Calculated properties

Task: estimate the AM05 result for Pt3Mo (I4/mmm, tetragonal).
Answer: E_f -0.30 eV/atom

Task: estimate the TM result for MgBaPO4F (C2/c, monoclinic).
Answer: E_f -3.03 eV/atom

Q: What does DFT (LDA) give for MgSrS2O8 (R-3, rhombohedral) (remark: doubtful: it includes the strain energy of another functional's geometry)?
A: The E_f is -2.48 eV/atom.

Task: estimate the DFT (r2SCAN) result for Ru2AlP (P4/mmm).
Answer: E_f -0.60 eV/atom

Task: estimate the SCAN result for CaAgZn2Al (Imm2) (remark: doubtful: it includes the strain energy of another functional's geometry).
Answer: E_f -0.29 eV/atom

Q: What does r2SCAN+D3(BJ) give for calcium carbonate (Imm2, orthorhombic)?
A: The E_f is -2.43 eV/atom.
Measurements on CaCO3 (calcite, R-3c) find a formation enthalpy of -1206.9 kJ/mol (298 K).

Q: What does DFT (LDA) give for Cu2MgSiTe4 (I-42m, tetragonal)?
A: The E_f is -0.21 eV/atom.

Task: estimate the DFT (LDA) result for AlYAs2 (P3m1, trigonal) (remark: doubtful: it includes the strain energy of another functional's geometry).
Answer: E_f -0.59 eV/atom

Q: What does hybrid DFT (HSE06) give for InCu2 (Cmcm, orthorhombic) (remark: doubtful: it includes the strain energy of another functional's geometry)?
A: The E_f is -0.04 eV/atom.
Experiment gives InCu2 (η, P63/mmc) a formation enthalpy of -24 kJ/mol, or -0.0829 eV/atom.

Q: What does DFT (LDA) give for In6Al2P5As3 (Cm) (remark: doubtful: it includes the strain energy of another functional's geometry)?
A: The E_f is -0.28 eV/atom.

Q: What does DFT (LDA) give for In4RbI5 (I4/m, tetragonal)?
A: The E_f is -0.84 eV/atom.

Task: estimate the DFT (LDA) result for Co3NiGeSi3 (R3, rhombohedral) (remark: doubtful: it includes the strain energy of another functional's geometry).
Answer: E_f -0.60 eV/atom

Task: estimate the SCAN+rVV10 result for AlPd2La (R-3m, rhombohedral).
Answer: E_f -0.99 eV/atom

Task: estimate the DFT (LDA) result for HfZrRh2Sb2 (R3m).
Answer: E_f -1.01 eV/atom

Task: estimate the r2SCAN+D4 result for Be2CdS2Se (Imm2, orthorhombic).
Answer: E_f -1.01 eV/atom

Q: What does DFT (LDA) give for Al2HgSe2 (R-3m, rhombohedral) (remark: doubtful: it relaxed to a cell whose proportions differ from the given one's by over 8%)?
A: The E_f is -0.45 eV/atom.